Simulation summary

Formula  Symmetry  System  Theory  Remark  Result
Mn3RhN  Pm-3m  -  r2SCAN  -  density of states N(E) averaged over approximately EF ± 0.2 eV 1.283 states/eV per atom
rocksalt HfC  Fm-3m  +3.38% shear, axes [001] and [110]  vdW-DF2  -  density of states N(E) averaged over approximately EF ± 0.2 eV 0.144 states/eV per atom; strain energy 7.748 meV per atom; τ_shear 5.515 GPa
CrAu7  Fm-3m  -  PET-OMat-S (machine-learned potential)  -  cell volume per atom 17.6 Å³ per atom
ZnSb  Pbca  constrained to the CdSb lattice  LDA  -  density of states N(E) averaged over approximately EF ± 0.4 eV 0.095 states/eV per atom
ReMoS2Se2  P3m1  -  optB88-vdW  -  cell volume per atom 19.8 Å³ per atom
La2LuAl3O9  P-3m1  -  MACE-MPA-0 (machine-learned potential)  -  cell volume per atom 10.7 Å³ per atom
Mg2ZnO3  C2/m  +0.75% biaxial strain parallel to (001)  PBE  -  largest O–ligand distance in the first coordination shell 2.172 Å; perpendicular strain ε⊥ along the (001) normal -0.408 %
Cd5Zn2SSe6  R3m  -  MACE-MPA-0 (machine-learned potential)  -  lowest ω_opt(Γ) (< 0 if imaginary) 19.58 cm-1
ordered TiSi0.5Ge1.5  C2  under uniaxial strain of -0.5% in the [001] direction  r2SCAN  -  lattice parameter a 4.975 Å; b-axis lattice constant 8.532 Å; c lattice constant 4.981 Å; D_calc 6.170 g/cm3; average nearest-neighbour interatomic distance 2.589 Å; minimum first-shell coordination distance d_min of Ge 2.587 Å
Ni2AsBr  P-4m2  -  PBEsol  -  lattice parameter a 3.264 Å; c lattice constant 6.691 Å; D_calc 6.342 g/cm3; average nearest-neighbour interatomic distance 2.299 Å
Mn2Co3Ni3  Pmm2  -  r2SCAN  -  magnetic moment per atom 1.71 μB/atom
Ga4Al2P3As3  P3m1  -  GFN1-xTB (tight binding)  -  second-order elastic constant C44 24.06 GPa; Poisson's ratio (Voigt–Reuss–Hill average) 0.274; Vickers hardness (empirical model) 4.715 GPa; vL (polycrystal) 5.021 km s⁻¹; isotropic aggregate VS 2.803 km s⁻¹; θD^el 328.4 K
Si2GeO6  C2  +1.6% biaxial strain in the (010) plane  rigid-ion Morse (force field)  -  strain energy 1.887 meV per atom; avg. in-plane stress (+ = tension) 1.338 GPa
ordered Ge0.25Si0.75  P2/m  -1.6% biaxial strain parallel to (100)  GFN1-xTB (tight binding)  -  strain energy 6.186 meV per atom; avg. in-plane stress (+ = tension) -2.788 GPa
rhombohedral KNbO3  R3m  -  PBE  doubtful  harmonic average of the effective mass of holes over crystal directions 1.749 mₑ
Ir3Al  Pm-3m  constrained to the Ir3In lattice  rev-vdW-DF2  -  lowest ω_opt(Γ) (< 0 if imaginary) 58.76 cm-1